Crystal & System & Method & Remark & Result \\
\hline
CoCp(CO)2 adsorbed on bare Ru(0001) & coverage 0.99 per nm², intact & rev-vdW-DF2 & the same calculation in r2SCAN+rVV10 missed its lab check; at best metastable, as a reacted form is lower in r2SCAN+rVV10 & adsorption energy, negative when adsorption is favourable -3.41 eV \\
HfCp(NMe2)3 adsorbed on α-quartz SiO2(0001) with 9.7 geminal silanols per nm² & coverage 0.70 per nm², intact & RPBE-D3//r2SCAN+rVV10 & the same calculation in r2SCAN+rVV10 missed its lab check; at best metastable, as a reacted form is lower in r2SCAN+rVV10 & adsorption energy, negative when adsorption is favourable -0.71 eV \\
atomic Cl adsorbed on bare Si(100), with buckled dimers (p(2×2)) & coverage 0.85 per nm² & rev-vdW-DF2//r2SCAN+rVV10 & the same calculation in r2SCAN+rVV10 missed its lab check & adsorption energy, negative when adsorption is favourable -3.83 eV; Ead referenced to 0.5 Cl₂ -2.42 eV \\
Mo((CH3)3CN)2(N(CH3)2)2 adsorbed on Mo(110) precovered with 14.3 Si per nm² & slab cell with a surface area of 1.75 nm² & optB88-vdW//rev-vdW-DF2 & the same calculation in rev-vdW-DF2 missed its lab check on clean surfaces; an adsorbed state may be short-lived & surface binding energy of the adsorbate, Eb (negative if bound) -2.19 eV; E_ads − E_ads(clean surface), positive if weaker 2.49 eV \\
Ti(OMe)4 adsorbed on Si0.5Ge0.5(100)-(2×1), with one H on each dimer atom & not dissociated, surface concentration 0.82E14 cm-2 & rev-vdW-DF2//r2SCAN+rVV10 & not checked against measurements; one random arrangement of the alloy; counts from the monomer, though the vapour can be largely dimers & adsorption energy, negative when adsorption is favourable -0.48 eV \\
CHF₃ adsorbed on hydroxylated α-Al₂O₃(0001) with 15.3 × 10¹⁴ bridging OH per cm² & not dissociated, surface concentration 0.73E14 cm-2 & RPBE-D3//r2SCAN+rVV10 & not checked against measurements & adsorption energy, negative when adsorption is favourable -0.38 eV \\
GaMe3 adsorbed on aminated monoclinic HfO2(001), with 3.8 bridging NH2 and 3.8 bridging OH per nm² & not dissociated, surface concentration 0.95E14 cm-2 & r2SCAN+rVV10 & not checked against measurements; the surface is metastable, as it has a lower form & adsorption energy, negative when adsorption is favourable -1.09 eV \\